formula; symmetry; theory; result
Cs₆Te₂S; Immm; PBE; V/N 55.7 A^3/atom
BaMo2O4; P2/c; r²SCAN+U; "maximum local magnetic moment 1.74 μ_B; μ_0M_s 0.00 T"